Within GGA-PBEsol, AlGa₃AsSb₃ (Pmm2, #25) is found to have a bulk elastic modulus of 56 GPa.
InAl₄P₂N₃ (R3m, #160) was studied in GGA-PBEsol, where its bulk elastic modulus equals 120 GPa.
Within GGA-PBEsol, barium magnesium copper arsenide (Ba₃Mg₂Cu₂As₄) (P-3m1, #164) is found to have a bulk elastic modulus of 54 GPa.
barium gold arsenide (BaAu₂As₂) (P2₁/m, #11) was studied in PET-OMat-S (machine-learned potential), where its bulk elastic modulus equals 68 GPa.
intermetallic TiCuAl₅ (P4/mmm, #123) was studied in GGA-PBEsol, where its bulk elastic modulus equals 107 GPa.
Within GGA-PBEsol, magnesium zinc selenide (Mg₃ZnSe₄) (I-42m, #121) is found to have a bulk elastic modulus of 51 GPa.
Within PET-OMAD-S (machine-learned potential), potassium beryllium antimonide (KBeSb) (P-6m2, #187) is found to have a bulk elastic modulus of 34 GPa.
Within GGA-PBEsol, intermetallic Sr₂CaAu (P4mm, #99) is found to have a bulk elastic modulus of 24 GPa.